GFN1-xTB (tight binding) predicts that zinc-blende BAs (+2% uniaxial strain along [001]) has a calculated bandgap of 1.1 eV. In experiments on unstrained BAs (zincblende, F-43m), the band gap is 1.82 eV.
HSE predicts that SrCa3Ge2O8 (space group #6) (on the lattice of SrCa3Sn2O8) has a calculated bandgap of 3.9 eV.
PET-OMat-S+D3(BJ) (machine-learned potential) predicts that SrCd2H6 (space group P-31m) has a bulk modulus of 38 GPa.
r²SCAN predicts that RbZnP (space group P-6m2) has a conduction-band effective mass of 0.18 m_e.
GGA-PBEsol gives CaInGe (space group P3m1) an orientationally averaged ρλ figure of merit of 20.62 10⁻¹⁶ Ω m², an in-plane ρλ product of 24.89 10⁻¹⁶ Ω m², a product of resistivity and electron mean free path along the c direction of 15.36 10⁻¹⁶ Ω m², a Poisson's ratio (Hill) of 0.249, a speed of sound (longitudinal, polycrystalline) of 3.986 km/s and a transverse acoustic velocity vT in polycrystalline form of 2.304 km/s.
HSE predicts that InGaBAlSb4 (space group #6) has an atomic volume of 27 Å^3/atom.
r²SCAN gives TaNbSi3C5 (space group #156) (at 6 GPa) an atomic volume of 12 Å^3/atom.
HSE predicts that Na4IrO4 (space group C2/m) (remark: doubtful) has a directional harmonic mean hole mass ⟨1/mh*⟩⁻¹ of 2.893 m_e.
GGA-PBEsol gives Si2Ge3C (space group #44) (+1.5% shear strain between [010] and [100]) (remark: without LO-TO splitting) a highest optical phonon frequency at Γ of 644 cm-1.
GGA-PBEsol gives Hg5SSe3Te (space group #160) an enthalpy of formation of -0.2 eV/atom.
HSE predicts that CrMnCoSi (space group #216) (remark: doubtful) has a magnetic moment per atom of 0.5 μB/atom.
GGA-PBEsol gives Hf2Sn2SeS (space group #99) an enthalpy of formation of -0.8 eV/atom.